When one HF molecule in low-density SiO2 glass is calculated with rev-vdW-DF2 on r2SCAN+rVV10 geometries (remark: not checked against measurements; the glass is a bond-switching model), the E_sol (most stable site, vs. free gas, < 0 if bound, median of 5 cells) is -0.42 eV.

We ran r2SCAN+rVV10 on one Ne atom in hydrogenated amorphous silicon nitride (SiN:H) with 20% H (modelled as Si44N62H26) (remark: not checked against measurements; the glass is a bond-switching model) and found that its E_sol (most stable site, vs. free gas, < 0 if bound, median of 5 cells) is -0.07 eV and its E_sol + ΔZPE (lowest-energy site, free-gas reference, negative if bound, median of 5 cells) is -0.05 eV.

When one H2O molecule in porous carbon-doped oxide (SiCOH) with a methyl-to-silicon ratio of 2:3 (Si27C18O45H54 supercell) is calculated with r2SCAN+rVV10 (remark: not checked against measurements; the glass is a bond-switching model), the E_sol (most stable site, vs. free gas, < 0 if bound, median of 5 cells) is -0.48 eV and the E_sol + ΔZPE (lowest-energy site, free-gas reference, negative if bound, median of 5 cells) is -0.40 eV.

When one triplet O2 molecule in non-crystalline SiBCN with 8 atom % H (represented by Si28B24N54C8H10) is calculated with r2SCAN+rVV10 (remark: not checked against measurements; the glass is a bond-switching model; the search can miss sites where the gas takes an electron or reacts; in some cells counted from a lower form of the glass, or another electronic state may be lower, or a lower site may be missing), the E_sol (most stable site, vs. free gas, < 0 if bound, median of 5 cells) is -0.36 eV and the E_sol + ΔZPE (lowest-energy site, free-gas reference, negative if bound, median of 5 cells) is -0.34 eV.

We ran rev-vdW-DF2 on r2SCAN+rVV10 geometries on one Ar atom in amorphous sp²-bonded BN (remark: not checked against measurements; the glass is a bond-switching model; in some cells counted from a lower form of the glass) and found that its E_sol (most stable site, vs. free gas, < 0 if bound, median of 5 cells) is -0.24 eV.

We ran r2SCAN on r2SCAN+rVV10 geometries on one Xe atom in hydrogenated amorphous silicon carbide (SiC:H) with 42% H (modelled as Si40C44H60) (remark: not checked against measurements; the glass is a bond-switching model) and found that its E_sol (most stable site, vs. free gas, < 0 if bound, median of 5 cells) is 1.00 eV.

We ran r2SCAN+rVV10 on one Kr atom in hydrogenated amorphous SiCN with 39 atomic percent hydrogen (simulated as Si36N22C28H54) (remark: not checked against measurements; the glass is a bond-switching model) and found that its E_sol (most stable site, vs. free gas, < 0 if bound, median of 5 cells) is -0.26 eV and its E_sol + ΔZPE (lowest-energy site, free-gas reference, negative if bound, median of 5 cells) is -0.25 eV.

When one H2 molecule in Si32C16O48H32 supercell representing OSG (SiCOH) with one CH2 bridge per three oxygen bridges is calculated with r2SCAN on r2SCAN+rVV10 geometries (remark: not checked against measurements; the glass is a bond-switching model), the E_sol (most stable site, vs. free gas, < 0 if bound, median of 5 cells) is -0.04 eV.

We ran r2SCAN on r2SCAN+rVV10 geometries on one NO molecule in hydrogenated amorphous silicon carbonitride (SiCN:H) with 21% H (modelled as Si46N32C26H28) (remark: not checked against measurements; the glass is a bond-switching model; the search can miss sites where the gas takes an electron or reacts; for the intact gas, which may also react with the glass; in some cells the gas is partly an ion, which semilocal DFT favours, or another electronic state may be lower) and found that its E_sol (most stable site, vs. free gas, < 0 if bound, median of 5 cells) is -0.11 eV.

When one Xe atom in amorphous SiO2 with one OH group to six Si (modelled as Si36O75H6) is calculated with r2SCAN+rVV10 (remark: not checked against measurements; the glass is a bond-switching model), the E_sol (most stable site, vs. free gas, < 0 if bound, median of 5 cells) is -0.29 eV and the E_sol + ΔZPE (lowest-energy site, free-gas reference, negative if bound, median of 5 cells) is -0.29 eV.

We ran rev-vdW-DF2 on r2SCAN+rVV10 geometries on one NH3 molecule in vitreous Si4O5N2 (remark: not checked against measurements; a learned potential made the glass) and found that its E_sol (most stable site, vs. free gas, < 0 if bound, median of 5 cells) is -1.06 eV.

When one HCl molecule in non-crystalline SiOCN with 11 atom % H (represented by Si40O40N18C10H14) is calculated with r2SCAN+rVV10 (remark: not checked against measurements; the glass is a bond-switching model; for the intact gas, which may also react with the glass), the E_sol (most stable site, vs. free gas, < 0 if bound, median of 5 cells) is -0.56 eV and the E_sol + ΔZPE (lowest-energy site, free-gas reference, negative if bound, median of 5 cells) is -0.51 eV.

When one N2 molecule in H-free a-SiO_xC_y with 9 at.% C (cell composition Si42C10O64) is calculated with r2SCAN+rVV10 (remark: not checked against measurements; the glass is a bond-switching model; for the intact gas, which may also react with the glass), the E_sol (most stable site, vs. free gas, < 0 if bound, median of 5 cells) is -0.29 eV and the E_sol + ΔZPE (lowest-energy site, free-gas reference, negative if bound, median of 5 cells) is -0.27 eV.

We ran r2SCAN+rVV10 on one N2 molecule in Si30C10O55H30 model of organosilicate glass (SiCOH) with a methyl-to-silicon ratio of 1:3 (remark: not checked against measurements; the glass is a bond-switching model; in some cells a structure isn't fully relaxed) and found that its E_sol (most stable site, vs. free gas, < 0 if bound, median of 5 cells) is -0.23 eV and its E_sol + ΔZPE (lowest-energy site, free-gas reference, negative if bound, median of 5 cells) is -0.21 eV.

When one HCl molecule in hydrogenated amorphous silicon (a-Si:H) containing 10% hydrogen (H12Si108 supercell) is calculated with PBE0-D3(BJ) on r2SCAN+rVV10 geometries (remark: not checked against measurements; a learned potential made the glass; for the intact gas, which may also react with the glass), the E_sol (most stable site, vs. free gas, < 0 if bound, median of 5 cells) is -0.25 eV.

We ran rev-vdW-DF2 on r2SCAN+rVV10 geometries on one triplet O2 molecule in a-C:H with 36 at.% H (modeled as C96H54) (remark: not checked against measurements; the glass is a bond-switching model; the search can miss sites where the gas takes an electron or reacts; in some cells another electronic state may be lower) and found that its E_sol (most stable site, vs. free gas, < 0 if bound, median of 5 cells) is -0.33 eV.

We ran r2SCAN+rVV10 on one Xe atom in low-k organosilicate glass (SiCOH) with a 1:1 CH3:Si ratio (Si22C22O33H66 supercell) (remark: not checked against measurements; the glass is a bond-switching model) and found that its E_sol (most stable site, vs. free gas, < 0 if bound, median of 5 cells) is -0.18 eV and its E_sol + ΔZPE (lowest-energy site, free-gas reference, negative if bound, median of 5 cells) is -0.18 eV.

When one He atom in vitreous HfSiO4 is calculated with r2SCAN on r2SCAN+rVV10 geometries (remark: not checked against measurements; a learned potential made the glass), the E_sol (most stable site, vs. free gas, < 0 if bound, median of 5 cells) is -0.01 eV.

When one H2O molecule in vitreous TiO2 is calculated with rev-vdW-DF2 on r2SCAN+rVV10 geometries (remark: not checked against measurements; a learned potential made the glass; for the intact gas, which may also react with the glass), the E_sol (most stable site, vs. free gas, < 0 if bound, median of 5 cells) is -0.58 eV.

We ran r2SCAN+rVV10 on one H2O molecule in glassy SiO_x at x = 1.5 (Si44O66 structural model) (remark: not checked against measurements; the glass is a bond-switching model) and found that its E_sol (most stable site, vs. free gas, < 0 if bound, median of 5 cells) is -0.65 eV and its E_sol + ΔZPE (lowest-energy site, free-gas reference, negative if bound, median of 5 cells) is -0.56 eV.

We ran rev-vdW-DF2 on r2SCAN+rVV10 geometries on one H2O molecule in glassy SiO_x at x = 1.75 (Si40O70 structural model) (remark: not checked against measurements; the glass is a bond-switching model) and found that its E_sol (most stable site, vs. free gas, < 0 if bound, median of 5 cells) is -0.51 eV.

We ran PBE0-D3(BJ) on r2SCAN+rVV10 geometries on one H2 molecule in vitreous Al3O3N (remark: not checked against measurements; a learned potential made the glass; for the intact gas, which may also react with the glass) and found that its E_sol (most stable site, vs. free gas, < 0 if bound, median of 5 cells) is 0.26 eV.

When one H2O molecule in phosphosilicate glass with one P to eight Si (modelled as Si32P4O74) is calculated with r2SCAN+rVV10 (remark: not checked against measurements; the glass is a bond-switching model), the E_sol (most stable site, vs. free gas, < 0 if bound, median of 5 cells) is -0.62 eV and the E_sol + ΔZPE (lowest-energy site, free-gas reference, negative if bound, median of 5 cells) is -0.49 eV.

We ran r2SCAN+rVV10 on one Cl2 molecule in Si28B6P4O75 glass (a borophosphosilicate with Si, B and P in the atomic proportions 14:3:2) (remark: not checked against measurements; the glass is a bond-switching model) and found that its E_sol (most stable site, vs. free gas, < 0 if bound, median of 5 cells) is -0.49 eV and its E_sol + ΔZPE (lowest-energy site, free-gas reference, negative if bound, median of 5 cells) is -0.46 eV.

When one Ar atom in vitreous Nb2O5 is calculated with r2SCAN on r2SCAN+rVV10 geometries (remark: not checked against measurements; a learned potential made the glass), the E_sol (most stable site, vs. free gas, < 0 if bound, median of 5 cells) is 0.35 eV.